| Crystal | Case | Theory | Remark | Transition level above valence band of 4H-SiC (+2/+1) [eV] | Transition level below conduction band of 4H-SiC (+2/+1) [eV] | Transition level above valence band of amorphous SiO2 (+2/+1) [eV] | Transition level below conduction band of amorphous SiO2 (+2/+1) [eV] | Transition level above valence band of 4H-SiC (0/-1) [eV] | Transition level below conduction band of 4H-SiC (0/-1) [eV] |
|---|---|---|---|---|---|---|---|---|---|
| O interstitial near the SiO2/4H-SiC(11-20) interface | 7.4 Å into the 4H-SiC from interface 2, bonded to 1 C + 2 Si at charge +2, bonded to 4 Si at charge -2 | hybrid DFT (HSE06) | one site in one model; one charge is only metastable; this method missed its lab check | -0.29 | 3.43 | 1.84 | 5.63 | 3.52 | -0.38 |